Computed values

At the DFT-r2SCAN level, La3Au2 [I4/mmm] shows an atomic volume of 29.4 Å³/atom.